Calculated properties

formula	symmetry	case	functional	remark	result
P on Si's site with added H near the interface of Al2O3 on Si(001)	-	3.2 Å into the Si from interface 1, the upper (001) face of Si against Al2O3	r2SCAN meta-GGA	one site in one model; includes a wider rearrangement of the stack; the passivant doesn't stay bonded at the defect; not checked against measurements	binding energy (positive if bound) relative to a free H atom (Fermi level at the VBM of Si) 1.29 eV; binding energy (positive if bound) relative to a free H atom (Fermi level at mid-gap of Si) 1.67 eV; binding energy (positive if bound) relative to a free H atom (Fermi level at the CBM of Si) 2.05 eV
dissociation of SiCl2I* into SiCl2* and I* on the Si-terminated HfSi(210) surface (lattice parameters b < c < a)	-	-	rev-vdW-DF2	-	Si-I distance in the transition state (breaking bond) 3.30 Å; magnitude of the transition state's imaginary frequency (rigid slab) 62 cm-1; net Bader charge on the adsorbate in the transition state -0.89 e; zero-point correction to the forward barrier -0.01 eV
Co on Mo's site beside a vacancy of Te in free-standing monolayer 2H-MoTe2	-	-	HSE06 hybrid DFT	a hybrid suits the metal reservoir poorly; not checked against measurements	formation energy when neutral (from hcp Co, bcc Mo and solid Te) 3.36 eV
W atom inserted into amorphous HfO2	-	charge state q = 0, lowest-energy site per supercell, averaged over supercells	HSE06 on r2SCAN geometries	not checked against measurements; a learned potential made the glass; the glass settled further in some cells	solution energy (against a free W atom) -3.09 eV
alpha-GaN	-	Cd_Ga-Ca_Ga associate, charge -1, spin 1/2, about Cs symmetry, nucleus: Cd with 4 N at 2.15 to 2.18 Å, part of the defect, 2.18 Å from the atom with the most spin	HSE06 hybrid DFT	the isotropic part lacks core polarization	principal ¹¹¹Cd hyperfine value (smallest in size) 156 MHz; principal ¹¹¹Cd hyperfine value (middle in size) 196 MHz; principal ¹¹¹Cd hyperfine value (largest in size) 196 MHz
AlN (wurtzite), Ca content 8.33% and Ti content 8.33% of cation sites	-	uniform switching path through layered-hexagonal, (0001) film, ε_biax = 0%, one quasirandom Al40Ca4Ti4N48 cell	DFT (PBEsol)	the same calculation in r2SCAN+rVV10 missed its lab check; real films switch at far lower fields	intrinsic coercive field from the path's steepest slope (forward) 29.3 MV/cm; intrinsic coercive field from the path's steepest slope (backward) 27.9 MV/cm
reaction Ni(iPr-dad)* → Ni(CH3CH(CH3)NCHCHNC(CH3)CH3)* + H* on Ni/Si-terminated NiSi(010) (axes b < a < c)	-	iPr-dad: 1,4-diisopropyl-1,4-diazabutadiene	optB88-vdW//rev-vdW-DF2	this method puts whole depositions too far uphill; the surface itself rearranges	reaction energy (each species adsorbed separately) -0.25 eV
clean TiN(100)	-	one impact of a neutral 5 eV O atom, along the normal, targeting a point 0.1 Å from the highest Ti, on a line 0.10 Å from Ti 0.2 Å under the top and 0.10 Å from N 2.2 Å under the top, slab at 0 K, depths under the host's highest atom (negative = above)	r2SCAN molecular dynamics	the total energy wasn't well conserved; one trajectory, not a mean	kinetic energy of the projectile (at 1.1 fs) 5.33 eV; kinetic energy of the projectile (at 8.7 fs) 6.46 eV; kinetic energy of the projectile (at 15.4 fs) 8.60 eV; kinetic energy of the projectile (at 22.5 fs) 0.02 eV; kinetic energy of the projectile (at 25.3 fs) 4.13 eV; kinetic energy of the projectile (at 33.6 fs) 4.66 eV
hexagonal BN	-	N_B-Be_B associate, at the measured lattice, charge +1, Cs symmetry, atom: the defect's Be, with 3 N as neighbours	r2SCAN meta-GGA	-	single-atom (Einstein) wavenumber (stiffest axis, with all other atoms held) 1118 cm-1; single-atom (Einstein) wavenumber (middle axis, with all other atoms held) 943 cm-1; single-atom (Einstein) wavenumber (softest axis, with all other atoms held) 349 cm-1
metal-ferroelectric-metal stack of (001)-oriented P4mm PbTiO3 and Al(001) electrodes at zero bias	-	film 16 cation planes thick, bottom/top terminal layers TiO2/PbO, fcc Al electrodes adopting the film's in-plane lattice parameter, abrupt, single-domain	LDA on r2SCAN+rVV10 geometries	not checked against measurements; carriers spilled into the film in r2SCAN+rVV10, so barriers and fields reflect a pinned band edge, not the interface; an electrode reconstructed; sensitive to the k-mesh; such voltages were far off in lab checks, mostly with the wrong sign	built-in voltage (top electron barrier minus bottom, at zero displacement field) 0.56 V
clean Rh(111)	-	surface Rh atom (bonded to 9 Rh, and to Cl and Si of the adsorbate; 0.1 Å above the adsorbate-free surface's top heavy atom) beside reacted SiHCl3 (split into Cl2Si (on Rh), H (on Rh) and Cl (on Rh)), surface coverage 1.01 nm⁻²	r2SCAN on r2SCAN+rVV10 geometries	other products may be lower	Bader charge of Rh (ground state) 0.06 e; Bader charge of Rh (with the core hole, counting its charge) -0.06 e
ordered Hf0.5Zr0.5O2	Pc	W_Hf-F_O associate, polar orthorhombic phase, Hf and Zr in alternate (001) planes, charge +1, spin 1, on the O site with 2 Hf and 1 Zr at a mean 2.11 Å, about C1 symmetry, nucleus: O with 1 W at 2.07 Å, 2 Zr at 2.14 to 2.26 Å and 1 Hf at 2.24 Å, 2.07 Å from the atom with the most spin	HSE06 hybrid DFT	-	principal ¹⁷O hyperfine value (smallest in size) -0.37 MHz; principal ¹⁷O hyperfine value (middle in size) -5.05 MHz; principal ¹⁷O hyperfine value (largest in size) 5.79 MHz; core-polarization part of the isotropic ¹⁷O hyperfine coupling 1.85 MHz
amorphous In-Ga oxide (In:Ga = 1:5)	-	Ga atom (bonded to 4 O at 1.83 to 1.85 Å), defect-free, quenched sample 6	r2SCAN meta-GGA	such values missed their lab check; a learned potential made the glass	quadrupole coupling C_Q of ⁷¹Ga 5.3 MHz; field-gradient asymmetry η 0.76
amorphous InZnO_x (In/Zn = 1/3)	-	Zn atom (with a share of the trapped electrons; neighbours O at 1.98, 1.98 and 2.00 Å; nearest metal In at 2.82 Å; 3.89 Å from the defect) at interstitial H (charge -1; as a hydroxyl; nearest metals Zn at 2.4 Å, Zn at 2.7 Å, Zn at 2.7 Å, In at 2.8 Å and In at 2.9 Å)	r2SCAN meta-GGA	such values missed their lab check; a learned potential made the glass; it may ionize in a larger cell; metals trap two of the electrons, and in HSE06 such forms are almost never as stable as charge +1; includes a lasting rearrangement of the glass	quadrupole coupling C_Q of ⁶⁷Zn 20.3 MHz; field-gradient asymmetry η 0.64
cubic SiC	F-43m	interstitial B at the C core of the 90° Shockley partial, Burgers vector 1/6⟨112⟩, line along ⟨110⟩, glide plane (111), core structure: glide set, with the double-period reconstruction, one defect per 12.3 Å of line	r2SCAN meta-GGA	-	distance from B to its nearest atom (at the core, charge +1) 1.40 Å; Löwdin charge of B (at the core, charge +1) 0.21 e; distance of its best site from the core's centre (charge +1) 1.3 Å; excess Voronoi volume of its best site in the clean core (charge +1) -1.4 %
intermediate in the insertion reaction RhCl3 + SiHCl → Rh(SiHCl2)Cl2 in the gas phase	-	total spin 0, having both the existing and the new bonds	ωB97X-D3(BJ)	a ground state's spin is unsure	entropy at 298 K and 1 bar relative to the separated reactants -170.0 J/(mol K)
monoclinic hafnium oxide	P2$_1$/c	substitutional Tc impurity at the Hf site, charge 0, spin 3/2, about C1 symmetry, nucleus: Tc with 6 O at 1.93 to 2.16 Å, part of the defect and with the most spin	r2SCAN on HSE06 geometries	transition-metal guests' couplings missed their lab check; the orbital term is left out, and may be large	isotropic ⁹⁹Tc hyperfine coupling a -338 MHz; axial ⁹⁹Tc hyperfine coupling b (A∥ = a + 2b) 7.24 MHz
Mo(110), with half a layer of O in threefold hollows (2×1)	-	Ti atom (in C9H21O3Ti; bonded to 3 O, and to 2 O of the surface) of reacted Ti(OiPr)4 (split into C9H21O3Ti (on Mo and O) and C3H7O (on Mo)), coverage 0.55 per nm²	r2SCAN ΔSCF on r2SCAN+rVV10 geometries	its lab check passed, but had no case like this; its calibration, in a metal, may not carry over; other products may be lower; less sure for a transition metal in a compound	core-level Ti 2p3/2 binding energy (from the Fermi level, calibrated to one measured line) 456.20 eV
gaseous TePh2	-	name: diphenyltellurium	B2GP-PLYP-D3(BJ)//ωB97X-D3(BJ)	not checked against measurements; the ion is at best metastable	adiabatic electron affinity -0.04 eV; anion vertical detachment energy 1.34 eV
amorphous phase of In-Ga-Zn-O with 10:1:1 cation stoichiometry	-	O atom (neighbours Zn at 1.86 Å (which has 4 O), In at 2.08 Å (6 O), In at 2.14 Å (4 O); 2.7 Å from the defect) at an O vacancy (charge 0; the missing O was bonded to 2 In, 1 Ga and 1 Zn; nearest metals In at 1.4 Å, Ga at 1.7 Å, In at 2.5 Å, Zn at 2.6 Å and In at 3.5 Å), 1 eV smearing, energy calibration from the experimental ZnO peak position	LAK with a full core hole on r2SCAN geometries	such values missed their lab check; a learned potential made the glass	onset of the O K-edge absorption (where the cross-section reaches 0.25 Mb) 531.37 eV; centroid of the O K-edge absorption (over 528 to 548 eV) 538.43 eV; peak energy of the O K-edge absorption (1st of 2 peaks) 533.0 eV; peak energy of the O K-edge absorption (2nd of 2 peaks) 535.1 eV
amorphous Ga-Zn oxide (Ga:Zn = 1:5)	-	Ga atom (bonded to 5 O at 1.85 to 2.21 Å), defect-free, quenched sample 6	r2SCAN meta-GGA	such values missed their lab check; a learned potential made the glass	quadrupole coupling C_Q of ⁷¹Ga 15.2 MHz; field-gradient asymmetry η 0.80
normal Si–Si bond in the vicinity of the Si(001)-SiO2 interface (model no. 3)	-	1.6 Å into the Si from interface 1, total charge 0, reaction: Si-Si + NH3 → Si-NH2 + H-Si	r2SCAN meta-GGA	one path at one site in one model; not checked against measurements	reaction energy (final less initial state) 1.07 eV
first transition state in the aqueous cleavage of the Si-O bond of Si(SiH3)3-OH (a cluster model of silicon) by F⁻	-	3 further explicit waters, etchant at 1 mol/L, associative path; at this point: Si-F forms	ωB97M-V/SMD//B3LYP-D4	-	Si-F Wiberg bond order (forming bond) 0.17
reactant complex of the gas-phase oxidative addition Mo(EtCp)2 + Si2H6 → Mo(EtCp)2(SiH3)2	-	multiplicity = 3	r2SCAN-D4//ωB97X-D3(BJ)	not checked against measurements	enthalpy at 298 K relative to the separated reactants -6.7 kJ/mol